Computed values

When InSiGe2C3N (space group Pm) (on the lattice of GaSiGe2C3N) is calculated with HISS+SOC, the mean electron mass is 0.38 m_e.

We ran DD-RSH-CAM on Rb2CaMgBi2 (space group P-4m2) and found that its calculated band gap is 1.1 eV.